Calculated properties

hexagonal Mo2 Se8 Sn1 Ta1 (P-6m2)
functional: GGA-PBE
density of states within about 0.4 eV of the Fermi energy: 0.369 states/eV per atom

B3 BeSe, neutral Se vacancy, 32-atom simulation cell
functional: r²SCAN
calculated maximum gap around the Fermi energy: 2.316 eV
calculated ε(lowest unoccupied) − ε(highest occupied): 2.316 eV
measured: undoped BeSe (F-43m): band gap = 4.2 eV

orthorhombic Al1 As2 Ga2 N1 (Imm2), (100) face, 7.4 Å thick layer
functional: PBE+D3(BJ)
remark: doubtful: it includes the strain energy of another functional's geometry
surface energy per unit area: 0.80 J/m²

orthorhombic Ni1 Pd3 Pt2 Si3 (Amm2)
functional: GGA-PBE
E_form: -0.69 eV per atom